Computed values

Q: What does DFT-r2SCAN give for the complex formed by fluorine in an interstitial position and substitutional strontium on the hafnium site in baddeleyite-type HfO2 (remark: Sr_Hf–F_i(-1) can rearrange into a lower defect; the host may rearrange around Sr_Hf–F_i(-1); Sr_Hf–F_i can rearrange into a lower defect)?
A: The metastable (2−/1−) level relative to the valence band maximum is 1.62 eV.

Q: What does DFT-r2SCAN give for the Sc5NiCu4 (100) surface in P4/mmm, #123 (terminated by NiCu4 over 5 Sc)?
A: The electron work function is 4.2 eV.

Task: estimate the r²SCAN with HSE06 band edges result for cadmium on the gallium site in AgCd2GaS4 in I-42m, #121.
Answer: (1−/0) level relative to the valence band maximum 0.18 eV and (1−/0) level's depth below the conduction band minimum 1.92 eV

Q: What does DFT-r2SCAN give for Si on Hf's site next to interstitial O in HfZrO4 in Pc (an ordered alloy) (remark: some electrons of Si_Hf–O_i(-4) may be the host's own; Si_Hf–O_i(-4) may not be converged)?
A: The (4−/2−) level relative to the valence band maximum is 4.56 eV.

Task: estimate the r²SCAN with HSE06 band edges result for substitutional nitrogen on the oxygen site in Y3InO6 in R-3, #148 (18f site at (0.03, 0.21, 0.4)).
Answer: 300 K emission peak width (FWHM) for capture of a CBM electron by the 0 charge state 0.58 eV

Q: What does r²SCAN+rVV10 give for the La6SbP2Te3 (100) surface in C2/m, #12 (terminated by Te over LaP)?
A: The electron work function is 3.0 eV.

Task: estimate the DFT-HSE06 result for the complex formed by substitutional silicon on the aluminum site and substitutional calcium on the aluminum site in wurtzite AlN (remark: shallow levels aren't counted).
Answer: q_max (most positive stable charge) 2 e and minimum stable defect charge q 0 e

Q: What does DFT-HSE06 give for the complex formed by substitutional lanthanum on the aluminum site and substitutional hafnium on the aluminum site in α-Al2O3 in R-3c, #167 (remark: Hf_Al–La_Al(+3) may not be converged)?
A: The (2+/3+) level relative to the valence band maximum is 0.07 eV and the (2+/3+) level's depth below the conduction band minimum is 8.04 eV.

Task: estimate the DFT-HSE06 result for palladium in an interstitial position in α-GaN (remark: further charges may be stable).
Answer: (2+/3+) level relative to the valence band maximum 0.25 eV, (2+/3+) level's depth below the conduction band minimum 2.95 eV, (1+/2+) level relative to the valence band maximum 0.77 eV, (1+/2+) level's depth below the conduction band minimum 2.43 eV, (0/1+) level relative to the valence band maximum 0.82 eV and (0/1+) level's depth below the conduction band minimum 2.38 eV

Task: estimate the DFT-HSE06 result for the Rb2S5 (010) surface in P212121, #19 (terminated by half a plane of Rb2S2 over S, S, S, RbS, RbS, S, S, S and Rb2S2, from the bulk band edges).
Answer: ionization potential 5.0 eV

Q: What does DFT-r2SCAN give for the TaW (110) surface in Fd-3m, #227 (terminated by TaW over TaW)?
A: The scalar surface stress ½ Tr f (positive if tensile) is 4.4 N/m.

Q: What does r²SCAN with HSE06 band edges give for substitutional iron on the niobium site in CuNb3O8 in P21/c, #14 (4e site (0.25, 0.75, 0.42)) (remark: further charges may be stable)?
A: The PL FWHM (300 K, hole capture, initial charge -3) is 0.32 eV.

Q: What does DFT-r2SCAN give for the (21-34) surface of YScN2 in R-3m (ending in YScN2 over YScN2, from the bulk band edges)?
A: The conduction band minimum below the vacuum level is 3.0 eV.

Q: What does r²SCAN+U give for the Cs2KTiF6 (011) surface in Immm, #71 (terminated by half a plane of K over Cs) (remark: The ionisation energy lies outside the usual range, so it may be wrong)?
A: The scalar surface stress ½ Tr f (positive if tensile) is 0.2 N/m.

Q: What does DFT-r2SCAN give for dilute substitutional barium on the vanadium site in rock salt VN in Fm-3m, #225 (remark: with a chemical potential of -1.42 eV for the replaced atom)?
A: The solution energy relative to the elemental solute is 5.68 eV.

Q: What does DFT-r2SCAN give for the (20-1) surface of BeSnAsP in Cc (ending in As over Be, from the bulk band edges)?
A: The conduction band minimum below the vacuum level is 4.0 eV.

Task: estimate the r²SCAN with HSE06 band edges result for substitutional aluminum on the zinc site in NaZnP in P4/nmm, #129 (under the most favorable growth conditions for the defect).
Answer: defect formation energy with EF halfway between the VBM and CBM 0.31 eV

Task: estimate the r²SCAN+rVV10 with HSE06 band edges result for Tm on Cs's site in CsTmZnTe3 in Cmcm (remark: further charges may be stable).
Answer: PL FWHM (300 K, hole capture, initial charge +1) 0.27 eV

Task: estimate the DFT-HSE06 result for the complex formed by substitutional boron on the silicon site and substitutional boron on the silicon site in alpha-quartz SiO2 in P3221, #154 (remark: the host may rearrange around B_Si–B_Si(0)).
Answer: E_bind for B_Si[0] + B_Si[0] → (B_Si-B_Si)[0] (positive means attraction) 2.01 eV

Task: estimate the r²SCAN with HSE06 band edges result for a copper vacancy in BaCu6Ge2S8 in Pbcm, #57 (8e site (0.44, 0.59, 0.55)).
Answer: (1−/0) level relative to the valence band maximum 0.09 eV and (1−/0) level's depth below the conduction band minimum 2.00 eV

Q: What does DFT-r2SCAN give for a random alloy of YGe0.233Si0.767 in Cmcm?
A: The mixing enthalpy ΔH_mix is 3.3 meV atom⁻¹, the interaction parameter of mixing Ω_mix is 0.037 eV per shared site, the density is 4.82 g/cm^3 and the excess volume relative to Vegard's law is -0.1 %.

Task: estimate the DFT-HSE06 result for substitutional strontium on the boron site in h-BN.
Answer: (0/1+) level relative to the valence band maximum 1.46 eV, (0/1+) level's depth below the conduction band minimum 4.06 eV, (1−/0) level relative to the valence band maximum 2.40 eV and (1−/0) level's depth below the conduction band minimum 3.11 eV

Q: What does DFT-r2SCAN give for the Sc4Pd2AuZn (10-11) surface in R-3m, #166 (terminated by half a plane of Zn over Sc)?
A: The electron work function is 3.4 eV.

Q: What does r²SCAN+rVV10 give for TaNS in R-3m, #166?
A: The nearest-neighbour Ta–N distance is 2.07 Å and the nearest-neighbour Ta–S distance is 2.55 Å.